Calculated properties

When oxygen on the phosphorus site paired with phosphorus on the indium site in indium monophosphide (InP) (charge state +1) is calculated with DFT (r2SCAN) (remark: such values missed their lab check, which had only other elements; one k-point can split like atoms by about 0.3 eV), the P 2p EB(defective) − EB(pristine) in the initial-state picture for an atom 1.7 Å from the defect centre is 1.80 eV, the mean initial-state In 3d binding energy shift of 3 atoms at 2.9 Å from the defect centre, relative to the pristine crystal is 0.48 eV, the mean initial-state P 2p binding energy shift of 3 atoms at 3.3 Å from the defect centre, relative to the pristine crystal is 0.88 eV, the mean initial-state In 3d binding energy shift of 5 atoms at 4.3 Å from the defect centre, relative to the pristine crystal is 0.40 eV and the mean initial-state P 2p binding energy shift of 3 atoms at 5.0 Å from the defect centre, relative to the pristine crystal is 0.10 eV. When Pt on Ga's site in zinc-blende GaP in F-43m (charge -3) is calculated with DFT (r2SCAN) (remark: such values missed their lab check, which had only other elements; one k-point can split like atoms by about 0.3 eV), the mean initial-state P 2p binding energy shift of 4 atoms at 2.3 Å from the defect centre, relative to the pristine crystal is -1.18 eV and the mean initial-state Ga 2p binding energy shift of 11 atoms at 3.8 Å from the defect centre, relative to the pristine crystal is -1.05 eV.